DFT results

dissociative electron attachment to gas-phase LaCl$_2$Br yielding LaCl$_2$⁻ + Br; PBE0-D3(BJ)//ωB97X-D3(BJ) (remark: not checked against measurements); thermochemical onset at 0 K: 3.51 eV
Mo(110) (clean surface), C atom (in C6H6N; bonded to H and 2 C, and to Mo of the surface; C-C 1.43 to 1.45 Å, C-surface Mo 2.39 Å) of the adsorbed product of the step aniline → NHPh* + H* (aniline dissociates at a bond to H), coverage 0.89 per nm²; PBEsol ΔSCF on r²SCAN+rVV10 geometries (remark: its lab check passed, but had no case like this; the product may have lower forms); Fermi-referenced C 1s XPS binding energy calibrated to a single measured peak: 284.62 eV
hexagonal lanthanum oxide (P-3m1), Ta$_{i}$; DD-RSH-CAM (remark: a lower state may be missing; a further charge may be stable; this method missed its lab check); highest stable charge q: 5 e; lower end of the stable charge-state range: 0.00 e
the gas-phase reaction B(hmds)3 → B(hmds)2 + hmds, hmds: bis(trimethylsilyl)amido; PBE0-D3(BJ); R(B-N_LG) in the reactant, LG = leaving group: 1.474 Å; Σ(Wiberg-Mayer bond orders) to the leaving ligand: 1.08; relaxed force constant of the breaking bond: 398 N/m; q$_{Bader}$(leaving ligand) in the reactant: -0.75 e; vertical bond dissociation energy, electronic energy only: 560 kJ mol⁻¹
reactant complex (RC) of the protolysis MoCl$_4$(g) + HCOOH(g) → Mo(HCOO)Cl$_3$(g) + HCl(g), triplet; ωB97X-D3(BJ); entropy difference ΔS vs. free reactants (298 K, 1 bar): -155.9 J/(mol K); q$_{Hirshfeld}$ (first reactant fragment): -0.14 e; α minus β electron population on the first reactant's atoms: 1.96
CH$_3$CH(CH$_3$)NH$_2$* on Si-terminated CoSi$_2$(111); detailed balance with unit sticking on rev-vdW-DF2 (remark: this method missed its lab check on binding energies); log₁₀ of the desorption rate coefficient in s⁻¹ at 200 °C: 4.7; log₁₀ of the desorption rate coefficient in s⁻¹ at 300 °C: 6.7; log₁₀ of the desorption rate coefficient in s⁻¹ at 400 °C: 8.2
isolated Sn atom on a suspended pristine 1T-ZrS$_2$ monolayer, where it lands, in a periodic sheet of 48 atoms; HSE06+rVV10 on r²SCAN+rVV10 geometries (remark: the spin state depends on the k-mesh); highest occupied molecular orbital (HOMO) energy with respect to the vacuum on the atom's side of the sheet: -4.87 eV; LUMO energy relative to the vacuum level on the atom's side: -4.59 eV
Nb on the Ti site at the 180° ferroelectric domain wall on the (100) plane in tetragonal PbTiO$_3$, with a and b clamped to SrTiO3, charge +1, defect at (0.5, 0.5, 0.5) of the non-polar parent's cell, one defect per 145 Å² of wall; HSE06 on r²SCAN+rVV10 geometries (remark: not checked against measurements; uncorrected for its images' field, which can attract the wall); defect–domain-wall binding energy (positive = attractive): 0.037 eV; absolute difference in defect energy between the two domains: 0.000 eV